First-principles data

[LAK + Landauer transport] substitutional Al (Si site) at the (011) twin boundary of NiSi in the MnP structure, 1.51 at/nm² of solute (remark: the same calculation in r2SCAN missed its lab check on pure metals' clean boundaries; the solute hardly binds there; the solute's site lies off the boundary plane; may not be converged): increase in resistance-area product over the clean boundary = 0.24 fΩ m², specific resistance = 2.13 fΩ m², R̄ = 54.4 %, Landauer conductance per unit cross-sectional area = 0.2553 ×10¹⁵ S/m²
[LAK + Landauer transport] Cu substituting for Co at the Σ11 (113)[1-10] symmetric tilt grain boundary in fluorite CoSi2, 1.07 solute atoms per nm² (remark: the same calculation in r2SCAN missed its lab check on pure metals' clean boundaries; the solute hardly binds there; the solute's site lies off the boundary plane; may not be converged): increase in resistance-area product over the clean boundary = -0.18 fΩ m², specific resistance = 1.88 fΩ m², R̄ = 59.9 %, Landauer conductance per unit cross-sectional area = 0.3182 ×10¹⁵ S/m²
[LAK + Landauer transport] symmetric (221)[1-10] tilt GB (Σ = 9) in CsCl-type NiAl decorated with B interstitials, 4.06 at/nm² of solute (remark: the same calculation in r2SCAN missed its lab check on pure metals' clean boundaries; a lower structure may exist; the solute changed the boundary's structure; may not be converged): increase in resistance-area product over the clean boundary = 0.35 fΩ m², specific resistance = 1.53 fΩ m², R̄ = 61.8 %, Landauer conductance per unit cross-sectional area = 0.4039 ×10¹⁵ S/m²
[LAK + Landauer transport] Ag impurity in a Σ5(001) twist boundary of FCC Cu, substitutional (Cu replaced), solute loading 1.56 atoms per nm² (remark: the same calculation in r2SCAN missed its lab check on pure metals' clean boundaries; may not be converged): increase in resistance-area product over the clean boundary = 0.002 fΩ m², specific resistance = 0.159 fΩ m², R̄ = 14.9 %, Landauer conductance per unit cross-sectional area = 0.9393 ×10¹⁵ S/m²
[r2SCAN + Landauer transport] O at the asymmetric 22° grain boundary (10 -9 -1 7)/(5 -11 6 7) in hcp Ru, lowest arrangement found, 6.75 solute atoms per nm² (remark: this method missed its lab check on pure metals' clean boundaries): increase in resistance-area product over the clean boundary = 0.251 fΩ m², specific resistance = 0.913 fΩ m², mean reflection coefficient for electrons arriving from the (10 -9 -1 7) grain = 58.7 %, mean reflection coefficient for electrons arriving from the (5 -11 6 7) grain = 59.7 %, Landauer conductance per unit cross-sectional area = 0.6482 ×10¹⁵ S/m²
[r2SCAN + Landauer transport] interstitial B at the Σ5 (210)[001] symmetric tilt grain boundary in CsCl-type RuAl, 0.84 solute atoms per nm² (remark: this method missed its lab check on pure metals' clean boundaries; may not be converged): increase in resistance-area product over the clean boundary = 0.11 fΩ m², specific resistance = 1.92 fΩ m², R̄ = 72.0 %, Landauer conductance per unit cross-sectional area = 0.3747 ×10¹⁵ S/m²
[LAK + Landauer transport] Sn-decorated Σ3 (111)[1-10] STGB of BCC Mo, substitutional (Mo replaced), solute loading 2.91 atoms per nm² (remark: the same calculation in r2SCAN missed its lab check on pure metals' clean boundaries; may not be converged): increase in resistance-area product over the clean boundary = 0.203 fΩ m², specific resistance = 1.01 fΩ m², R̄ = 54.0 %, Landauer conductance per unit cross-sectional area = 0.5348 ×10¹⁵ S/m²
[r2SCAN + Landauer transport] S substituting for Sc at the Σ11 (113)[1-10] symmetric tilt grain boundary in L12 Al3Sc, 0.9 solute atoms per nm² (remark: this method missed its lab check on pure metals' clean boundaries; may not be converged): increase in resistance-area product over the clean boundary = 0.060 fΩ m², specific resistance = 1.80 fΩ m², R̄ = 50.8 %, Landauer conductance per unit cross-sectional area = 0.2816 ×10¹⁵ S/m²
[LAK + Landauer transport] C_i in bcc W at the asymmetric Σ75 GB (3 -4 0)/(2 -11 10), 52.2°, site at rank 70 of 135 in descending stability according to a machine-learned interatomic potential, solute atoms per area 0.66 nm⁻² (remark: the same calculation in r2SCAN missed its lab check on pure metals' clean boundaries): increase in resistance-area product over the clean boundary = 0.060 fΩ m², specific resistance = 2.07 fΩ m², mean reflection coefficient for electrons arriving from the (3 -4 0) grain = 59.6 %, mean reflection coefficient for electrons arriving from the (2 -11 10) grain = 59.3 %, Landauer conductance per unit cross-sectional area = 0.2873 ×10¹⁵ S/m²
[LAK + Landauer transport] Mo at the Σ5 (310)[001] symmetric tilt grain boundary in fcc Rh, substituting for Rh, 4.38 solute atoms per nm² (remark: the same calculation in r2SCAN missed its lab check on pure metals' clean boundaries; may not be converged): increase in resistance-area product over the clean boundary = 0.131 fΩ m², specific resistance = 0.633 fΩ m², R̄ = 60.1 %, Landauer conductance per unit cross-sectional area = 0.9499 ×10¹⁵ S/m²
[r2SCAN + Landauer transport] W_Al substitution at the (101)[010] STGB in θ-CuAl2, 4.34 at/nm² of solute (remark: this method missed its lab check on pure metals' clean boundaries; a lower structure of the clean boundary exists; may not be converged): increase in resistance-area product over the clean boundary = 1.09 fΩ m², specific resistance = 1.76 fΩ m², R̄ = 63.3 %, Landauer conductance per unit cross-sectional area = 0.3590 ×10¹⁵ S/m²
[LAK + Landauer transport] N at the [1-10]-tilt Σ11 (113) symmetric grain boundary in fcc Ir, interstitial solute, N/A = 2.72 nm⁻² (remark: the same calculation in r2SCAN missed its lab check on pure metals' clean boundaries; may not be converged): increase in resistance-area product over the clean boundary = 0.084 fΩ m², specific resistance = 0.382 fΩ m², R̄ = 43.4 %, Landauer conductance per unit cross-sectional area = 1.135 ×10¹⁵ S/m²
[PBEsol + Landauer transport] interstitial B at the (112)[1-10] symmetric tilt grain boundary in C11b MoSi2, 1.22 at/nm² of solute (remark: the same calculation in r2SCAN missed its lab check on pure metals' clean boundaries; may not be converged; sensitive to the cell, as the crystal has few channels): increase in resistance-area product over the clean boundary = -1 fΩ m², specific resistance = 12.7 fΩ m², R̄ = 64.7 %, Landauer conductance per unit cross-sectional area = 0.05090 ×10¹⁵ S/m²
[LAK + Landauer transport] Ru in place of Ti at the (011) twin boundary in C54-phase TiSi2, 3.53 at./nm² of solute, a < b < c (remark: the same calculation in r2SCAN missed its lab check on pure metals' clean boundaries; the solute hardly binds there; the solute's site lies off the boundary plane; may not be converged): increase in resistance-area product over the clean boundary = 1.93 fΩ m², specific resistance = 2.75 fΩ m², R̄ = 62.8 %, Landauer conductance per unit cross-sectional area = 0.2287 ×10¹⁵ S/m²